CH3CHI adsorbed on Mo(110) already carrying 5.3 Br adatoms per square nanometre (slab area 1.12 × 10⁻¹⁴ cm² per cell) was studied in rev-vdW-DF2 (remark: an adsorbed state may be short-lived), where its longest C–H bond in the adsorbed species equals 1.11 Å, its d(C–C) in the adsorbate equals 1.49 Å and its d(C–I) in the adsorbate equals 2.08 Å.